Within DD-PBE0, one excess H2O in molecular or dissociated (2 OH) form in a-InGaZnO4 with its density lowered to 5.24 g/cm³ (at a site beside a void where it rests at charge 0 as two hydroxyls, with O bonded to Zn at 2.10 Å, Zn at 2.25 Å, In at 2.26 Å, and O bonded to Ga at 1.93 Å, Zn at 1.95 Å) (remark: a learned potential made the glass; not checked against measurements, and a related check on crystals missed; one site in one model) is found to have a dissociation energy ΔE_diss (intact molecule → two hydroxyls) of -0.08 eV. Within HSE06 (relaxed in HSE06), one added water molecule (whole or as two hydroxyls) in amorphous In-Ga oxide (In:Ga = 1:1) (at a site beside a void where it rests at charge 0 as two hydroxyls, with O bonded to Ga at 1.86 Å, In at 2.14 Å, and O bonded to Ga at 2.01 Å, In at 2.41 Å, In at 2.60 Å) (remark: a learned potential made the glass; not checked against measurements, and a related check on crystals missed; one site in one model) is found to have a dissociation energy ΔE_diss (intact molecule → two hydroxyls) of -0.58 eV. one added water molecule (whole or as two hydroxyls) in amorphous In-Ga-Zn oxide (In:Ga:Zn = 1:1:2) (at a site beside a void where it rests at charge 0 as two hydroxyls, with O bonded to Ga at 1.89 Å, Zn at 2.05 Å, and O bonded to Ga at 1.91 Å, In at 2.11 Å) was studied in DD-PBE0 (remark: a learned potential made the glass; not checked against measurements, and a related check on crystals missed; one site in one model; includes a lasting rearrangement of the glass), where its dissociation energy ΔE_diss (intact molecule → two hydroxyls) equals -0.26 eV. an H2O impurity (one molecule, intact or as two OH) in amorphous 5:1:3 In-Ga-Zn oxide (at a site beside a void where it rests at charge 0 as two hydroxyls, with O bonded to Zn at 2.06 Å, In at 2.23 Å, In at 2.24 Å, and O bonded to Zn at 2.08 Å, In at 2.15 Å, In at 2.51 Å) was studied in HSE06 (relaxed in HSE06) (remark: a learned potential made the glass; not checked against measurements, and a related check on crystals missed; one site in one model), where its dissociation energy ΔE_diss (intact molecule → two hydroxyls) equals -0.30 eV.